VS2H in R3m / r²SCAN+D3(BJ) / elastic constant C13: 12.44 GPa / elastic constant C33: 49.51 GPa / elastic constant C44: 14.52 GPa / Poisson's ratio (Hill average): 0.243
ScAsO3 in R3m / DFT (r2SCAN) / elastic constant C13: 56.86 GPa / elastic constant C33: 96.32 GPa / elastic constant C44: 23.68 GPa / Poisson's ratio (Hill average): 0.344 / longitudinal speed of sound in a polycrystal: 5.970 km/s / transverse speed of sound in a polycrystal: 2.912 km/s